| formula | symmetry | system | method | remark | result |
|---|---|---|---|---|---|
| amorphous InGaZnO4 (cooled at 3 K/ps) | - | Ga atom (bonded to 5 O at 1.89 to 1.99 Å), defect-free, quenched sample 8 | LAK on r2SCAN geometries | such values missed their lab check; a learned potential made the glass | quadrupole coupling C_Q of ⁷¹Ga 4.3 MHz |
| a-In₂O₃ | - | In atom (neighbours O at 2.16, 2.16, 2.17 and 2.17 Å; nearest metal In at 3.14 Å; 1.96 Å from the defect) with the most spin in its sphere at an O vacancy (charge +1; the missing O was bonded to 3 In; nearest metals In at 2.0 Å, In at 2.1 Å, In at 2.5 Å, In at 3.4 Å and In at 3.7 Å) | LAK on r2SCAN geometries | a learned potential made the glass; this form is never the stable one in HSE06 | net s spin on the atom (in its PAW sphere) 0.067 electrons; net p spin on the atom (in its PAW sphere) 0.068 electrons; net d spin on the atom (in its PAW sphere) 0.004 electrons |
| Ba-doped polar orthorhombic ZrO₂ (Pca2₁) with Ba on 3.12% of cation sites and charge-compensating vacancies on 1.56% of O sites | - | biaxially strained (-1%) (111) film, single Zr₃₁BaO₆₃ SQS, coherent polarization reversal by exchange of the polar and nonpolar spacer layers | r2SCAN+rVV10 | this method missed its lab check; real films switch at far lower fields | intrinsic coercive field from the path's steepest slope (forward) 9.3 MV/cm; intrinsic coercive field from the path's steepest slope (backward) 5.4 MV/cm |
| beta-silicon nitride | No. 176 | defect pair of N-site O and N-site O, ground-state configuration in each charge state | hybrid DFT (HSE06) | not checked against measurements | change in formation energy at a hydrostatic volume change of -1.5% (charge 0) 171 meV; change in formation energy at a hydrostatic volume change of +1.5% (charge 0) -175 meV; change in formation energy at -2% biaxial strain in the (001) plane (charge 0) 430 meV; change in formation energy at +2% biaxial strain in the (001) plane (charge 0) -461 meV; change in formation energy at -1% strain under uniaxial stress along [100] in the most favourable orientation (charge 0) 46 meV; change in formation energy at +1% strain under uniaxial stress along [100] in the most favourable orientation (charge 0) -88 meV |
| cubic Sc2O3 | Ia-3 | Zr on Sc's site, in its lowest form at each charge | hybrid DFT (HSE06) | not checked against measurements | relaxation volume (charge +1, Fermi level at the valence band top) 1.7 Å³; relaxation volume (charge +1, Fermi level at the conduction band bottom) 3.0 Å³; slope of the formation energy with tensile biaxial strain in the (001) plane (charge +1, Fermi level at the valence band top, minimum over orientations) -26 meV/%; slope of the formation energy with tensile biaxial strain in the (001) plane (charge +1, Fermi level at the valence band top, maximum over orientations) -19 meV/%; slope of the formation energy with tensile strain under uniaxial stress along [110] (charge +1, Fermi level at the valence band top, minimum over orientations) -10 meV/%; slope of the formation energy with tensile strain under uniaxial stress along [110] (charge +1, Fermi level at the valence band top, maximum over orientations) -7 meV/% |
| θ-Al2O3 | C2/m | F on O's site next to interstitial H, charge 0, at a 3-fold site of O, C1 symmetry | HSE06 at r2SCAN's lattice | - | bond length H-Al (the shortest at the defect) 1.605 Å; mean distance from F to 2 Al neighbours (for the defect's F) 1.896 Å |
| transfer of OH from adsorbed Ru(OH) to the Ru(101̄1) surface, leaving a Ru adatom | - | - | r2SCAN+rVV10//rev-vdW-DF2 | this method puts whole depositions too far uphill | reaction energy (each species adsorbed separately) 0.12 eV |
| the Σ13 (431)[-111] symmetric tilt grain boundary in fluorite CoSi2 | - | - | LAK + Landauer transport | the same calculation in r2SCAN missed its lab check on pure metals' clean boundaries | specific resistance 2.17 fΩ m²; mean electron reflection probability 63.4 %; Landauer conductance per area 0.2920 ×10¹⁵ S/m² |
| an extra Ca atom in amorphous sp²-bonded BN | - | mean over cells' lowest sites | HSE06 on r2SCAN geometries | not checked against measurements; the glass is a bond-switching model; the guest binds to a flaw of the glass in some cells; this method may prefer other sites; a charge between them is left out, as it didn't stay on the guest | transition level above valence band (+2/0) 1.47 eV |
| hydroxylated monoclinic ZrO2(-111), with 4.5 bridging OH per nm² | - | H2O adsorbed on a full inhibitor layer of acetylacetone (enol) (bound by Hacac + OH* → C5H7O2* + H2O; 3.0 per nm²), 1.33 nm² cell | transition-state theory on ωB97M-V//r2SCAN+rVV10 | r2SCAN+rVV10 missed its lab check on layers' densities and losses | Arrhenius activation energy of molecular desorption (250 °C) 0.73 eV; log10 of the rate constant of molecular desorption in s⁻¹ (150 °C) 8.0; log10 of the rate constant of molecular desorption in s⁻¹ (250 °C) 9.6; log10 of the rate constant of molecular desorption in s⁻¹ (350 °C) 10.8; log10 of the rate constant of molecular desorption in s⁻¹ (450 °C) 11.6 |
| N₂H₄* → 2 NH₂* on Rh(211) | - | - | rev-vdW-DF2 | - | N-N distance in the transition state (breaking bond) 1.89 Å; magnitude of the transition state's imaginary frequency (rigid slab) 343 cm-1; net Bader charge on the adsorbate in the transition state -0.03 e; zero-point correction to the forward barrier -0.11 eV |
| gas-phase reaction Al(MeCp)Cl2 → AlHCl2 + cyclo[C(CH2)CHCHCHCH] | - | - | RPBE//PBE0-D3(BJ) | the same calculation in ωB97M-V missed its lab check on main-group barriers; a bond opens before this saddle, over an unknown barrier | activation enthalpy at 298 K (one step) 177.5 kJ/mol |
| gas-phase dissociative ionization e⁻ + SeCl(NMe2) → SeCl⁺ + NMe2 + 2 e⁻ | - | - | ωB97M-V//ωB97X-D3(BJ) | not checked against measurements | thermochemical threshold energy at 0 K 11.62 eV |
| Cu adatom on Al/Cu-terminated D513 Cu2Al3(10-10) | - | bulk-truncated surface, most stable termination | DFT (r2SCAN) | not checked against measurements; its lowest form is Cu on Al's site plus Al adatom; a lower form of the defect may exist; this ideal face wouldn't be stable in equilibrium | Vineyard attempt frequency (along [010]) 3.6 THz; magnitude of the saddle's imaginary frequency (along [010]) 0.9 THz |
| the gas-phase dissociation SnH3(NEt2) → SnH2(NEt2) + H | - | - | ωB97M-V//ωB97X-D3(BJ) | not checked against measurements | bond dissociation energy at 0 K 3.02 eV |
| bare Pt(111) surface | - | one impact of a neutral 6.8 eV Xe atom, incidence angle 30° from the surface normal, impact parameters 0.85 and 1.93 Å to two top-layer Pt atoms, slab at 0 K, depth measured from the topmost host atom, positive inward | r2SCAN molecular dynamics | one trajectory, not a mean | gain in potential energy (at 1.3 fs) -0.06 eV; gain in potential energy (at 24 fs) -0.11 eV; gain in potential energy (at 44.4 fs) -0.12 eV; gain in potential energy (at 64.9 fs) 0.16 eV; gain in potential energy (at 86.4 fs) 1.41 eV; gain in potential energy (at 118.6 fs) 3.88 eV |
| α-cristobalite SiO2(101) with 2.4 OSiMe3 and 2.4 OH per nm² | - | etch step (*O)Si(CH3)3 + HCl(g) → *OH + SiCl(CH3)3(g) (HCl breaking the last Si-O back bond), 1.63 nm² cell | ωB97M-V//r2SCAN+rVV10 with a CCSD(T) cluster correction | r2SCAN+rVV10 missed its lab check on barriers | activation barrier (from the adsorbed state) 1.89 eV; transition-state energy (relative to the separated reactants) 1.45 eV; reverse barrier (from the adsorbed products) 1.81 eV |
| bare W(110) surface | - | reaction Hf(NMe2)4 → C8H23HfN4* + H* (by C-H scission; Hf(NMe2)4 = tetrakis(dimethylamido)hafnium) at a full inhibitor layer of benzaldehyde (bound by benzaldehyde → C7H5O* + ½ H2; 2.0 per nm²), surface cell area 1.48 nm² | r2SCAN+rVV10 | - | Bader charge of the reacting W atom at the transition state 0.41 e; Bader charge of the reacting C atom at the transition state 0.56 e; Bader charge of the reacting H atom at the transition state -0.21 e |
| cubic iridium (Ir) | No. 225 | free-standing (110) slab, 1.09 nm thick,, 8-atomic-layer slab, ordered Cl adsorption on the top side at a coverage of 9.5 × 10¹⁴ atoms/cm² | PBEsol on rescaled r2SCAN geometries | functionals differ widely on its moments | density of states at the Fermi level (per atom of the conductor) 1.30 states/(eV atom) |
| an O vacancy with added S near the interface of amorphous SiO2 on amorphous InGaZnO4 (model 2) | - | 3.2 Å into the amorphous InGaZnO4 from interface 1 | hybrid DFT (HSE06) | one site in one model; shallow levels aren't counted | stable charge across the gap of amorphous InGaZnO4 0.00 e |
| MoSi2 | I4/mmm | free-standing 0.68 nm thick (110) film, 3 atomic layers, with 5.6 O atoms/nm² adsorbed in an ordered layer on the top face, 300 K, current along [1-10] | PBEsol on rescaled r2SCAN geometries | not checked against measurements | ballistic conductance per width (Fermi level shifted by -0.2 eV) 3.71 G₀/nm; ballistic conductance per width (Fermi level shifted by -0.1 eV) 3.29 G₀/nm; ballistic conductance per width (Fermi level shifted by +0.1 eV) 4.02 G₀/nm; ballistic conductance per width (Fermi level shifted by +0.2 eV) 4.16 G₀/nm |
| WO₃(001) (monoclinic, clean surface) | - | ordered monolayer of the phosphonic acid C10H6F17O3P (R-PO(OH)2 → RPO3H* + H*, R = 1H,1H,2H,2H-perfluorodecyl, H* on a surface anion), 1.84 × 10¹⁴ molecules/cm², 1 per cell | BEEF-vdW on rev-vdW-DF2 geometries | this kind of calculation missed its lab check; such changes were mostly too negative; protons moved, so the layer isn't quite the equation's product | change in work function on coating (the step in the vacuum level, with no band bending) -0.63 eV |
| Ta in place of one Si atom in the top plane of the Ru/Si-terminated CsCl-type RuSi(110) surface | - | - | BEEF-vdW on rescaled rev-vdW-DF2 geometries | the same calculation in rev-vdW-DF2 missed its lab check on pure metals | substitution energy (Ta taken from solid Ta, Si returned to solid Si) 0.56 eV; segregation energy (from the like site 4.2 Å deep, negative if this site is favored) 0.10 eV |
| the reaction SiFCH3* → SiCH3* + F* on Si-terminated IrSi(011) (axes b < a < c) | - | - | rev-vdW-DF2 | this method missed its lab check | activation barrier from the adsorbed reactant 0.49 eV |
| CF₄ adsorbed on the amorphous HfO₂ surface carrying 6.7 OH per square nanometre | - | non-dissociative adsorption, θ = 0.84 nm⁻² | r2SCAN+rVV10 | one small patch, and a learned potential made the glass | deformation energy of the surface 0.01 eV; deformation energy of the adsorbate 0.00 eV; interaction energy of the deformed adsorbate and surface -0.40 eV; nonlocal dispersion term of the adsorption energy -0.28 eV; zero-point energy change on adsorption 0.01 eV; highest harmonic wavenumber of the adsorbate 1242 cm-1 |
| cubic copper (Cu) | No. 225 | O interstitial defect | PBEsol + defect scattering theory | - | residual resistivity in the dilute limit 6.71 μΩ cm per at.% |
| the aqueous equilibrium [Sc(H2O)7]³⁺ + HO2⁻ ⇌ [Sc(HO2)(H2O)5]²⁺ + 2 H2O | - | ligand, in any protonation state: peroxide | ωB97M-V/SMD//B3LYP-D4 with 12 explicit outer waters | this method missed its lab check; the method's mean absolute error on like measurements is 1.8 log units | log10 of the binding constant at 25 °C 9.1; standard Gibbs energy of reaction at 25 °C -52.0 kJ/mol |
| gaseous Si5H12 | - | name: neopentasilane | ωB97X-D3(BJ) | - | Hirshfeld charge on the central Si atom -0.04 e; Hirshfeld charge on each silyl ligand 0.01 e |
| a-HfOF₂ | - | reaction Hf* + F* + HBr(g) → HfBr* + HF(g) at a top Hf atom (originally bonded to 6 F), 1.39 nm² supercell | r2SCAN+rVV10 | not checked against measurements; one site of one small amorphous model | reaction energy of the ligand's uptake 0.27 eV |
| short-circuited TiN(111)/wz-AlN(0001)/TiN(111) heterostructure with each electrode terminated by its Ti plane | - | 10 cation layers, mismatch taken up by straining the rock-salt TiN, abrupt interfaces, no domain walls | RPBE on r2SCAN+rVV10 geometries | the same calculation in HSE06 missed its lab check; sensitive to spin | electron barrier (interface that the polarization points away from) 1.83 eV; electron barrier (interface that the polarization points toward) 2.20 eV; hole barrier (interface that the polarization points away from) 2.52 eV; hole barrier (interface that the polarization points toward) 2.15 eV |
| the gas-phase dissociative ionization e⁻ + Ta(NH2)4 → Ta(NH2)3⁺ + NH2 + 2 e⁻ | - | - | PBE0-D3(BJ)//ωB97X-D3(BJ) | not checked against measurements | thermochemical threshold energy at 0 K 9.43 eV |
| Mo | Im-3m | free-standing 1.64 nm diameter [111] nanowire, 37 atoms per repeat, 300 K, current along the wire | RPBE on rescaled r2SCAN geometries | not checked against measurements; the k-mesh may miscount a channel | ballistic conductance 36.9 G₀; ballistic conductance per cross-sectional area 1.33 ×10¹⁵ S/m²; ratio to the bulk's ballistic conductance per area 1.09; ratio to the bulk's conductivity (at the same constant relaxation time) 0.761 |